{"formula": "V5RuGa2", "sg": "P-4m2, no. 115", "case": "neutral oxygen at an interstitial site, supercell size: 32 atoms", "xc": "r2SCAN+D3(BJ)-ATM", "density of electronic states g(E) within roughly 0.4 eV on either side of the Fermi level [states/eV per atom]": 0.807}
{"formula": "WTlOBr4", "sg": "P-1, no. 2", "case": "nitrogen on the oxygen site, 1/4 substitution", "xc": "optB88-vdW", "density of electronic states g(E) within roughly 0.4 eV on either side of the Fermi level [states/eV per atom]": 0.529}
{"formula": "Y3Cu2Ga9", "sg": "C2/m, no. 12", "case": "aluminum on the gallium site (6-fold site), 1/18 substitution", "xc": "optPBE-vdW", "remark": "doubtful: the cells may differ in a second way, such as a distortion that only some of them made, so their differences needn't come from the stated change", "density of electronic states g(E) within roughly 0.4 eV on either side of the Fermi level [states/eV per atom]": 0.333}
{"formula": "Y3Zn2Ga", "sg": "P-3m1", "xc": "DFT-r2SCAN", "density of electronic states g(E) within roughly 0.4 eV on either side of the Fermi level [states/eV per atom]": 0.672}
{"formula": "Ca2Ir4InGe3", "sg": "C222, no. 21", "case": "platinum on the iridium site (site 1 of 3), 1/12 substitution", "xc": "DFT-PBEsol", "density of electronic states g(E) within roughly 0.4 eV on either side of the Fermi level [states/eV per atom]": 0.436}
{"formula": "Ni11SbGe4S16", "sg": "I-4m2, no. 119", "xc": "DFT (LDA)", "density of electronic states g(E) within roughly 0.4 eV on either side of the Fermi level [states/eV per atom]": 0.728}
{"formula": "Cu2CdO4", "sg": "Fd-3m, no. 227", "xc": "DFT-PBEsol", "density of electronic states g(E) within roughly 0.4 eV on either side of the Fermi level [states/eV per atom]": 0.974}
{"formula": "Sr3FeN3", "sg": "P6_3/m, no. 176", "case": "neutral lithium at an interstitial site, supercell size: 28 atoms", "xc": "WC", "density of electronic states g(E) within roughly 0.4 eV on either side of the Fermi level [states/eV per atom]": 0.363, "net spin magnetic moment per cell [μ_B]": 0.003, "largest local magnetic moment (spin contribution) [μ_B]": 1.983}
{"formula": "MgSc2Zr", "sg": "P4/mmm", "case": "Hf substituting for Zr, 1 in 8", "xc": "r2SCAN+SOC", "density of electronic states g(E) within roughly 0.4 eV on either side of the Fermi level [states/eV per atom]": 1.004}
{"formula": "Ti3Nb2Al2C3", "sg": "R-3m", "case": "neutral C vacancy (next to 3 Nb and 3 Ti), 40-atom cell", "xc": "HISS", "density of electronic states g(E) within roughly 0.4 eV on either side of the Fermi level [states/eV per atom]": 0.286}
{"formula": "YPdGe2", "sg": "C2/m, no. 12", "case": "gold on the palladium site, 1/8 substitution", "xc": "DFT (LDA)", "remark": "doubtful: the cells may differ in a second way, such as a distortion that only some of them made, so their differences needn't come from the stated change", "density of electronic states g(E) within roughly 0.4 eV on either side of the Fermi level [states/eV per atom]": 0.341}
{"formula": "Rh2PdCu9", "sg": "P4/mmm", "case": "Au substituting for Cu (site 3 of 4), 1 in 36", "xc": "DFT-r2SCAN", "density of electronic states g(E) within roughly 0.4 eV on either side of the Fermi level [states/eV per atom]": 0.675}
{"formula": "Nb7V", "sg": "I4/mmm, no. 139", "case": "neutral niobium vacancy (next to 12 Nb and 2 V), supercell size: 32 atoms", "xc": "vdW-DF2", "density of electronic states g(E) within roughly 0.4 eV on either side of the Fermi level [states/eV per atom]": 1.427}
{"formula": "Ti2VB2", "sg": "P4/mbm, no. 127", "case": "neutral helium at an interstitial site, supercell size: 30 atoms", "xc": "DFT (LDA)", "density of electronic states g(E) within roughly 0.4 eV on either side of the Fermi level [states/eV per atom]": 0.811}
{"formula": "Hf4PtSe6Te4", "sg": "P3m1, no. 156", "case": "phosphorus on the tellurium site (site 4 of 4), 8.33% P substitution", "xc": "HSE06+D3(BJ)", "density of electronic states g(E) within roughly 0.4 eV on either side of the Fermi level [states/eV per atom]": 0.127}
{"formula": "HfTiSSe3", "sg": "P3m1, no. 156", "xc": "HSE06+D3(BJ)", "density of electronic states g(E) within roughly 0.4 eV on either side of the Fermi level [states/eV per atom]": 0.132}